Calculated properties

Task: estimate the an independent-particle absorption spectrum (r2SCAN+rVV10, shifted to HSE06's gap) result for delafossite silver indium oxide in No. 166.
Answer: double refraction for 589 nm light 0.111, RI at 589 nm 2.24 and calculated offset of the absorption edge above E$_g$ 1.94 eV

Q: What does an independent-particle absorption spectrum (r2SCAN+rVV10, shifted to HSE06's gap) give for Y$_6$PtBr$_{10}$ in No. 2?
A: The double refraction for 589 nm light is 0.581, the RI at 589 nm is 2.00 and the calculated offset of the absorption edge above E$_g$ is 0.15 eV.

Q: What does an independent-particle absorption spectrum (r2SCAN, shifted to HSE06's gap) give for Ca$_2$Hg$_3$Zn$_2$F$_{10}$ in No. 2?
A: The double refraction for 589 nm light is 0.629, the RI at 589 nm is 1.99 and the calculated offset of the absorption edge above E$_g$ is 0.32 eV.

Task: estimate the an independent-particle absorption spectrum (r2SCAN, shifted to HSE06's gap) result for NaTi$_2$(AsO$_4$)$_3$ in No. 167.
Answer: double refraction for 589 nm light 0.001, RI at 589 nm 1.88 and calculated offset of the absorption edge above E$_g$ 0.38 eV